{"formula": "CN + H⁻ channel of DEA to gaseous HCN", "case": "parent molecule: hydrogen cyanide", "xc": "ωB97M-V//ωB97X-D3(BJ)", "remark": "not checked against measurements", "0 K thermochemical threshold energy [eV]": 4.88}
{"formula": "Mo(PF2)(PF3)3 adsorbed on Mo(110)", "xc": "r2SCAN+rVV10//rev-vdW-DF2", "remark": "the same calculation in rev-vdW-DF2 missed its lab check", "formation energy referenced to solid Mo and gas-phase HF, PH3 and H2 [eV]": -10.86}
{"formula": "*CH3CH(CH3)CH3 → *CH3C(CH3)CH3 + *H on the N/Ti-terminated TiN(100) facet", "xc": "RPBE//rev-vdW-DF2", "remark": "the reactant is unbound in this method, so this means little", "Ea from the adsorbed reactant [eV]": 2.02}
{"formula": "Mo2N", "sg": "I41/amd", "case": "randomly placed Cl atoms on N sites, 6.2 per 100 lattice sites, or 19% of the N sites", "xc": "PBEsol", "remark": "the perfect host distorts too; even the perfect host changes shape in PBEsol, so it may not keep this structure; a cell changed shape, which a film might not allow; not fully relaxed", "rms displacement u_rms of atoms from their lattice sites [angstrom]": 0.25, "largest principal strain against the perfect crystal at equal volume (in any cell, uncertain by up to 2 points) [%]": 3.5}
{"formula": "Si2* → 2 Si* on the Al-terminated (110) surface of Al3Ta", "xc": "optB88-vdW//rev-vdW-DF2", "remark": "the same calculation in rev-vdW-DF2 missed its lab check", "Ea from the adsorbed reactant [eV]": 0.72}
{"formula": "gaseous TiCl2(OH)", "case": "name: dichloro(hydroxo)titanium", "xc": "ωB97X-D3(BJ)", "Hirshfeld charge of the titanium atom [e]": 0.55, "Hirshfeld (stockholder) charge of each Cl atom [e]": -0.20, "hydroxo ligand Hirshfeld charge q(OH) [e]": -0.14, "Hirshfeld spin on Ti": 0.99, "Hirshfeld spin density on each chlorine atom": 0.01, "Hirshfeld spin density on the hydroxide ligand": 0.00}
{"formula": "free-standing (010) slab of polar orthorhombic (Pca21) HfO2 with 4 cation layers", "case": "polar axis along c, in-plane lattice parameters relaxed, areas refer to the as-cut cell, clean surfaces", "xc": "r2SCAN+rVV10", "remark": "not checked against measurements; the k-mesh can miss a band edge", "electron affinity from the bulk CBM, averaged over both surfaces [eV]": 2.99}
{"formula": "H-covered Ge(001)-2×1", "case": "band of the bend of H bonded to two Ge (mixed with the bend of GeH bonded to two Ge; the higher in wavenumber of 2 such; one mode per cell) at the reacting site after the step H* + H* → H2(g) (with both atoms from the first of two neighbouring top atoms that aren't dimerised (GeH-H and GeH-H); each site atom also has an outer H), 2.6 nm² cell", "xc": "r2SCAN+rVV10", "remark": "the product may have lower forms", "contrib. of named motion to band [%]": 58}
{"formula": "(111)-oriented Si slab terminated with one H per top atom and then given 7.8 F-for-H substitutions per nm²", "case": "recoil ejection of F from the surface, outermost F atom with 1 F-Si bond to the surface, 6.778 eV recoil along the outward surface normal, 1.15 nm² cell, 0 K, single trajectory", "xc": "r2SCAN molecular dynamics", "peak magnitude of the restoring force acting on the F recoil [eV/Å]": 4.35, "upward shift of the fluorine atom where the force is largest [angstrom]": 0.53, "θ_exit (from the surface normal, as the F comes clear) [°]": 0, "lateral translational energy of F upon detachment from the surface [eV]": 0.00, "slab kinetic energy as the F atom clears the surface [eV]": 0.25, "maximum substrate atom displacement at the moment of F escape [angstrom]": 0.58}
{"formula": "wurtzite AlN alloyed with Ca and Hf at 8.33% and 8.33% of the cation sites, respectively", "case": "zero stress, one Al40Ca4Hf4N48 special quasirandom structure (SQS)", "xc": "LDA", "remark": "the same calculation in r2SCAN+rVV10 missed its lab check", "thickness-mode electromechanical coupling coefficient kt² [%]": 11.5}
{"formula": "interstitial Li in p-OSG (SiCOH), CH3/Si = 2/3", "case": "charge 0 e, most stable site in each amorphous cell, cell-averaged", "xc": "r2SCAN+rVV10 on r2SCAN geometries", "remark": "not checked against measurements; the glass is a bond-switching model", "E_sol vs. bulk Li [eV]": 0.91, "dissolution energy with respect to a free Li atom [eV]": -0.71}
{"formula": "amorphous InGaZnO4 (cooled at 3 K/ps)", "case": "O atom (neighbours Ga at 1.78 Å (which has 4 O), Zn at 1.98 Å (4 O), In at 2.08 Å (6 O); 3.25 Å from the defect) at an O vacancy holding one H (charge -1; as H on metal; the missing O was bonded to 2 Ga and 2 Zn; nearest metals Zn at 1.3 Å, Zn at 1.6 Å, Ga at 2.3 Å, In at 2.8 Å and Ga at 3.2 Å)", "xc": "LAK ΔSCF on r2SCAN geometries", "remark": "not checked against measurements; a learned potential made the glass; it may ionize in a larger cell; metals trap two of the electrons, and in HSE06 such forms are almost never as stable as charge +1; without the cell's charged background, about 0.2 eV higher per unit of positive charge", "EB(O 1s) − ⟨EB(O 1s, defect-free film)⟩ [eV]": -0.53}
{"formula": "the gas-phase reaction V(iBu)Cl3 → VCl3 + iBu", "xc": "ωB97M(2)//PBE0-D3(BJ)", "bond dissociation enthalpy at 298 K [kJ/mol]": 196.7}
{"formula": "amorphous GaZnO_x (Ga/Zn = 1/1)", "case": "Ga atom (neighbours O at 1.87, 1.89, 1.91, 1.96 and 2.14 Å; nearest metal Zn at 2.78 Å; 4.55 Å from the defect) at an O vacancy (charge +1; the missing O was bonded to 1 Ga and 3 Zn; nearest metals Ga at 1.9 Å, Zn at 2.5 Å, Zn at 2.6 Å, Zn at 2.7 Å and Ga at 3.6 Å)", "xc": "LAK on r2SCAN geometries", "remark": "not checked against measurements; a learned potential made the glass; the isotropic part lacks core polarization; this form is never the stable one in HSE06", "a_iso for ⁶⁹Ga [MHz]": 70.9, "⁶⁹Ga principal hyperfine coupling (smallest in magnitude) [MHz]": 67.0, "intermediate-magnitude principal component of the gallium-69 hyperfine interaction [MHz]": 67.5, "⁶⁹Ga hyperfine principal value (largest in magnitude) [MHz]": 78.2}
{"formula": "SiMe3(OMe) adsorbed on amorphous SiO2 with 2.1 OSiMe3 and 2.1 OH per nm²", "case": "adsorbed as the whole molecule, 0.69 per square nanometre", "xc": "HSE06-D3//r2SCAN+rVV10", "remark": "not checked against measurements; one small patch, and a learned potential made the glass", "E_ads (negative for stable adsorption) [eV]": -0.90}
{"formula": "gas-phase reaction WF4(OH)2 → WF4(OH) + OH", "xc": "PBE0-D3(BJ)", "W-O bond distance to the departing ligand in the reactant complex [angstrom]": 1.860, "cumulative Wiberg-Mayer bond order of the leaving ligand to the remaining fragment": 1.01, "relaxed force constant of the dissociating bond [N/m]": 412, "Bader fragment charge of the leaving ligand before dissociation [e]": -0.48, "bond snapping energy (electronic, unrelaxed fragments) [kJ/mol]": 503}
{"formula": "NiSi2", "sg": "Fm-3m", "xc": "PBEsol", "remark": "not checked against measurements", "dimensionless electron–phonon coupling λel-ph": 0.269, "transport e-ph coupling strength λtr": 0.312, "ω_log [meV]": 19.1}
{"formula": "CaTiO3 (perovskite, 8 f.u. cell, 2 Y in place of Ca, 2 Al in place of Ti)", "case": "single quasirandom supercell, lattice fixed at its zero-stress parameters, P1 symmetry, a ≤ b ≤ c in pseudocubic notation, single-domain state at 0 K", "xc": "r2SCAN+rVV10 with PBEsol's Born charges and ε∞", "remark": "this method missed its lab check; the perovskite cell's tilts and polarity may come from its cation order; the cell is polar, so this may be a frozen ferroelectric's response; r2SCAN+rVV10 overestimates undoped CaTiO3's permittivity", "average static dielectric constant": 66.1, "static dielectric constant along a": 71.2, "static relative permittivity along the b axis": 61.5, "total (ionic + electronic) dielectric constant in the c direction": 65.7}
{"formula": "incorporated water (one molecule, as H2O or two hydroxyls) in amorphous In-Ga-Zn-O with [In]:[Ga]:[Zn] = 10:1:1", "case": "at a site beside a void where it rests at charge 0 as two hydroxyls, with O bonded to In at 2.12 Å, In at 2.14 Å, and O bonded to In at 2.12 Å, In at 2.18 Å, Fermi level at the conduction band minimum, against water vapour", "xc": "HSE06", "remark": "a learned potential made the glass; not checked against measurements, and a related check on crystals missed; without dispersion; one site in one model", "E^f (q = 0) [eV]": -1.20}
{"formula": "gaseous MnBr2⁺", "case": "quintet, cation of: manganese dibromide", "xc": "ωB97X-D3(BJ)", "mode 1 harmonic frequency (3 modes sorted low to high) [cm⁻¹]": 78, "mode 2 harmonic frequency (3 modes sorted low to high) [cm⁻¹]": 260, "mode 3 harmonic frequency (3 modes sorted low to high) [cm⁻¹]": 286}
{"formula": "ZrSiO4 (amorphous)", "case": "reaction Si-O + H2O → Si-OH + H-O of one molecule with one Si-O bond, at a representative 1.64 Å Si–O bond, with the attacked Si coordinated by 4 O, and the leaving O by 1 Si and 2 Zr at 113° and 132° to that bond", "xc": "r2SCAN+rVV10", "remark": "a learned potential made the glass", "calculated supercell bandgap at the Γ point prior to insertion of the molecule [eV]": 4.21, "calculated Γ-point electronic gap of the cell in the initial state (molecule in place, not yet reacted) [eV]": 4.30, "calculated Γ-point electronic gap of the cell in the reaction's final state [eV]": 4.12}
{"formula": "near-interfacial V_Si center in a SiO2-on-Si(110) stack", "case": "4.7 Å from interface 1 into the Si, bonded to 4 Si atoms", "xc": "HSE06", "remark": "one site in one model; this method missed its lab check", "isotropic 29Si hyperfine parameter at the most spin-polarized atom in charge state -1 [MHz]": -379.0}
{"formula": "tantalum disilicide", "sg": "P6222", "case": "O atoms dispersed at random in the lattice interstices, defect-to-lattice-site ratio 5.8:100", "xc": "r2SCAN on PBEsol geometries", "remark": "the interstitials may not be on their most stable site", "approximate percentage of the projected density of states at EF on Ta atoms [%]": 82, "approximate percentage of the projected density of states at EF on Si atoms [%]": 16, "approximate percentage of the projected density of states at EF on O atoms [%]": 2}
{"formula": "antipolar orthorhombic (Pbca) HfO2 with La on 6.25% of the cation sites and Ta on 6.25% of the cation sites", "case": "stress-free, one quasi-random Hf28La2Ta2O64 cell", "xc": "r2SCAN", "remark": "not checked against measurements", "calculated Eg (counting any defect levels) [eV]": 4.09}
{"formula": "4H-silicon carbide", "case": "nickel-for-carbon substitution (Ni(C)), Wyckoff 2a site, 4-fold coordinated by Si, mean neighbour distance 1.89 Å", "xc": "HSE06", "remark": "this method missed its lab check on levels", "E_ZPL (hole capture, initial charge +1) [eV]": 1.66, "Franck-Condon shift dFC for capture of a hole by a center of charge +1 [eV]": 0.75, "⟨ħω⟩ (h⁺ capture, initial q = +1) [meV]": 52, "classical nonradiative hole-trapping barrier (defect charge +1 before capture) [eV]": 0.27, "vertical emission energy for radiative hole capture by the +1 state [eV]": 0.91, "luminescence band width at room temperature for capture of a hole by the defect with charge +1 [eV]": 0.53}
{"formula": "V_O + 2 H near the a-HfO2/a-SiO2 interface", "case": "0.3 Å into the a-HfO2 from interface 1", "xc": "HISS", "remark": "one site in one model; a metastable level in HSE06; the glass itself may hold the carrier; the same calculation in HSE06 missed its lab check", "thermodynamic charge-state transition energy (0/-1) measured from the valence band top of amorphous HfO2 [eV]": 5.57}
{"formula": "a single Ru adatom at a B step (with a triangular microfacet), with Bi in every third site of its edge, of Ru(0001)", "xc": "r2SCAN+rVV10", "remark": "this method missed its lab check on barriers; the adatom is metastable, as it's lower once it enters or rearranges the surface; it may sink or react before it hops; the program warned about an electronic state; functionals disagree on its spin; the slab's magnetism may be an artefact; the added element's arrangement is assumed", "upper-terrace surface diffusion activation energy, hop mechanism [eV]": 0.626, "hop barrier for an adatom attached at the step's foot, moving along the step [eV]": 0.890, "energy barrier for an adatom at the upper step edge to hop down to the lower terrace [eV]": 0.798, "Ehrlich–Schwoebel barrier for hopping (step-descent saddle energy minus terrace saddle energy) [eV]": 0.580, "descent saddle-point energy for the exchange mechanism, relative to the upper-edge adsorption site [eV]": 0.544, "ESB for descent by exchange (descent transition state relative to terrace transition state) [eV]": 0.325}
{"formula": "one Ta atom on free-standing monolayer h-BN with a four-atom hole (one B and its three neighbours)", "xc": "rev-vdW-DF2 on r2SCAN+rVV10 geometries", "remark": "not checked against measurements; leaving the opening costs more", "energy barrier for passing through the monolayer from the landing site [eV]": 0.02}
{"formula": "acetic acid adsorbed on fluorinated monoclinic ZrO2(-111), with 18.0 F per nm²", "case": "coverage 0.75 per nm², intact", "xc": "ωB97M-V//r2SCAN+rVV10", "remark": "not checked against measurements; the surface is metastable, as it has a lower form; a bond of the surface opens", "E_ads (negative for stable adsorption) [eV]": -1.46}
{"formula": "the reaction Ta((CH3)3CN)(N(CH3)2)* → Ta(N(CH3)2)* + (CH3)3CN* on N-terminated ε-TaN(10-11)", "xc": "r2SCAN+rVV10//rev-vdW-DF2", "remark": "the same calculation in rev-vdW-DF2 missed its lab check; the saddle has no imaginary mode on a rigid slab", "Ea from the adsorbed reactant [eV]": 1.03}
{"formula": "LaNi2Si", "sg": "R-3m", "xc": "r2SCAN", "a-axis length of the hexagonal cell [angstrom]": 3.985, "cell dimension c referred to hexagonal axes [angstrom]": 15.153}
{"formula": "bare Si(100), with buckled dimers (p(2×2)) versus amorphous Si2N2O with 1.7 NH2, 3.4 OH and 3.4 NH per nm²", "case": "initial uptake of SiHCl3 with no inhibitor, precursor at 10 Pa", "xc": "transition-state theory on rev-vdW-DF2//r2SCAN+rVV10 (no better than guessing on published processes)", "remark": "this method missed its lab check on sticking probabilities; first steps on ideal surfaces, not a film's selectivity; one patch of a glass that a learned potential made; the slab has a lower form; this approach missed its lab check on selectivity", "number of orders of magnitude by which the uptake rate on bare Si exceeds that on Si2N2O at 400 °C": 1.5, "number of orders of magnitude by which the uptake rate on bare Si exceeds that on Si2N2O at 500 °C": 1.5, "number of orders of magnitude by which the uptake rate on bare Si exceeds that on Si2N2O at 600 °C": 0.9}